Computed values

compound & space group & system & theory & remark & result \\
\hline
Cl-terminated Si$_{0.5}$Ge$_{0.5}$(001)-(2×1) at the in-plane lattice parameter of Si (−2.0% strain) & - & reaction GeH4(g) + Cl* → H* + GeH3Cl(g) (exchange with a surface group; the two bonds swap partners) at a surface Si atom, 2.36 nm² surface cell & transition-state theory on RPBE//r2SCAN+rVV10 & not checked against measurements; one random arrangement of the alloy & log10(rate/s⁻¹) per free site from the gas at 1 Torr, 400 °C -13.1; log10(rate/s⁻¹) per free site from the gas at 1 Torr, 600 °C -9.3; log10(rate/s⁻¹) per free site from the gas at 1 Torr, 800 °C -6.9; log10(rate/s⁻¹) per free site from the gas at 1 Torr, 1000 °C -5.3 \\
CuCl$_2$(001) facet & - & ligand transfer Cl* + Al(CH3)3 → CH3* + AlCl(CH3)2, which hands CH3 to a top Cu atom (originally bonded to 4 Cl), 1.67 nm² surface cell & r2SCAN+rVV10 & this method missed its lab check on barriers; a higher saddle may lie on the way; a lower magnetic state may exist; a lower path may exist; a spin crossing wasn't calculated; its electronic state is in doubt & E$_a$ from the adsorbed state 0.96 eV; transition-state energy vs. reactants at infinite separation 0.47 eV; reverse reaction barrier with the products still adsorbed 0.94 eV; highest overall barrier between any state and a later state, with the desorption step counted 0.96 eV \\
C & Fd-3m & interstitial H, charge -1, no free-carrier scattering, 1e20 defects/cm³ & r2SCAN + T-matrix and Boltzmann transport & this method missed its lab check on dopants that give free carriers & κ$_L$ (300 K, massless defect, IFC perturbation only) 1080 W/mK \\
bare Ru(0001) surface & - & Si atom (in Cl3Si; bonded to 3 Cl, and to 2 Ru of the surface) of reacted SiCl4 (split into Cl3Si (on Ru) and Cl (on Ru)), surface coverage 0.99 nm⁻² & PBEsol ΔSCF on r2SCAN+rVV10 geometries & its lab check passed, but had no case like this; other products may be lower & Si 2p3/2 XPS peak position on a Fermi-referenced binding-energy scale calibrated with one measured line 101.34 eV \\